According to hybrid DFT (HSE06), an H interstitial near where Al₂SiO₅ meets the (0001) face of GaN (2.8 Å into the amorphous Al2SiO5 from interface 2, the N face, (000-1), of GaN against Al2SiO5, bonded to 1 O at charge +1, bonded to 1 Al at charge -1, Fermi level at the VBM of GaN, against H2 molecules) (remark: one site in one model; its depth differs with its charge; not checked against measurements) has a formation energy (q = +1) of -3.26 eV.

At the r2SCAN + transition-state theory with a kT/h prefactor level, an O vacancy near the interface of monoclinic HfO₂ with its (001) face on amorphous SiO₂ (6.0 Å into the amorphous SiO2 from interface 1, total charge 0, reaction: Si-Si + HF → Si-F + H-Si) (remark: one path at one site in one model; not checked against measurements) shows a log10 k_f (k_f in s⁻¹, ZPE-corrected) at 125 °C of -7.2, a log10 k_f (k_f in s⁻¹, ZPE-corrected) at 400 °C of 1.2, a log10(k_rev/s⁻¹) with zero-point energy correction at 125 °C of -22.0 and a log10(k_rev/s⁻¹) with zero-point energy correction at 400 °C of -7.5.

At the RPBE level, O_1 on Ni(100) shows a nearest-neighbour distance to Ni at the saddle point for the most facile hop of 1.77 Å, an adatom z coordinate at the saddle point of the easiest hop, with the clean surface's topmost atom at z = 0 of 1.36 Å, an atoms-in-molecules (AIM) charge at the saddle point of the minimum-barrier hop of -0.82 e and an absolute Hirshfeld spin moment of the adatom at the saddle point of the easiest hop of 0.28 μ_B.

According to HSE06 ΔSCF on r2SCAN geometries, Y on Zr's site next to interstitial F in monoclinic ZrO2 (P21/c) (charge -2, atom: F with 2 Zr at 2.22 to 2.28 Å, 7 O at 2.35 to 2.78 Å and 1 Y at 2.43 Å, part of the defect) (remark: such values missed their lab check, which had only other elements) has a ΔE_B(F 1s) relative to F_O (q = +1) of -2.11 eV.

According to r2SCAN molecular dynamics, a recoiling N atom in Si2N2O (sinoite structure, axes c < b < a, bonded to 3 Si, 200-atom cell at 0 K, kicked along [-0.36 -1 0.1], 69° from pointing at a bonded neighbour, on a line that passes 0.2 Å from the O atom 4.1 Å ahead, one trajectory after a recoil of 17.2 eV) has a time of maximum E_pot of 53.7 fs, a PKA displacement magnitude Δr at maximum E_pot of 3.15 Å, a shortest N-N interatomic distance in the supercell during the trajectory of 2.16 Å, a minimum N–O distance reached in the cell of 1.41 Å, a minimum N–Si distance reached in the cell of 1.54 Å and a shortest O-O interatomic distance in the supercell during the trajectory of 2.48 Å.

According to DFT (PBEsol), the band of the C-H stretch of CH3 bonded to Si (one mode per cell) at the reacting site after the step SiMe2(NMe2)2 → SiMe2(NMe2)* + NMe2* on clean monoclinic HfO₂(1̄11) surface (1.3 nm² cell) (remark: not checked against measurements; the product may have lower forms; rough, from few k-points) has an infrared band strength per cell, summed over the two in-plane axes of 25 km/mol.

According to hybrid DFT (HSE06), the N–N complex (N_O–N_O) in zircon (ZrSiO₄) (in its lowest form at each charge) (remark: not checked against measurements) has a V_rel (q = 0) of 1.9 Å³, a dE_f/dε for biaxial strain in the (001) plane, tension positive, q = 0 of 28 meV/%, a minimum ∂E_form/∂ε over orientations, uniaxial tension along [100] with lateral relaxation, charge state 0 of -13 meV/% and a maximum ∂E_form/∂ε over orientations, uniaxial tension along [100] with lateral relaxation, charge state 0 of 39 meV/%.

At the hybrid DFT (HSE06) level, the vacancy–N complex (V_Ga–N_P) in gallium monophosphide (charge -1, spin 1, about C3v symmetry, nucleus: Ga with 4 P at 2.36 to 2.39 Å, 2.36 Å from the atom with the most spin, mean of 6 alike) (remark: the isotropic part lacks core polarization) shows a ⁶⁹Ga principal hyperfine coupling constant (smallest in magnitude) of -1.66 MHz, a ⁶⁹Ga principal hyperfine coupling constant (second largest in magnitude) of -10.6 MHz and a principal value of A(⁶⁹Ga) with the greatest magnitude of -12.0 MHz.